Computed values

GeO (R3m) by r2SCAN+rVV10 → formation energy -0.91 eV per atom [expt.: GeO (phase not stated): formation enthalpy -261.9 kJ/mol (298 K)]
ZrFeB (P4/nmm) by PBE → formation energy -0.50 eV per atom
MgNiO₂ (P4/mmm) by HSE06 → formation energy -2.16 eV per atom
KInBr₄ (Pnna) by r2SCAN+rVV10 → formation energy -1.34 eV per atom
MnNi₇H₂ (Fm3̄m) by r2SCAN → formation energy -0.04 eV per atom
Mg₂InCr₃S₈ (R3̄m) by r2SCAN → formation energy -1.18 eV per atom
Mn₂FeTaO₆ (P1) by r2SCAN → formation energy -2.29 eV per atom
Sr₃Cr₂Re₂O₁₂ (P4̄m2) by r2SCAN → formation energy -2.48 eV per atom
CrTiBr6 (P-31c) by r2SCAN+rVV10 → formation energy -1.25 eV per atom
Sr₃N₂Te (P2₁/c) by r2SCAN → formation energy -1.07 eV per atom
Y₂BiO₃Br₃ (P2₁/m) by r2SCAN+rVV10 → formation energy -2.62 eV per atom
thortveitite-type Mg2As2O7 (C2/m) by r2SCAN+U → formation energy -2.14 eV per atom
SrLa₂Mg₂Sn₃ (P4/mmm) by r2SCAN → formation energy -0.62 eV per atom
Na₄SrP₂ (R3̄m) by r2SCAN → formation energy -0.65 eV per atom
NbTcO₄ (I4₁md) by r2SCAN → formation energy -2.30 eV per atom
GeBrCl (C2/m) by rev-vdW-DF2 → formation energy -0.75 eV per atom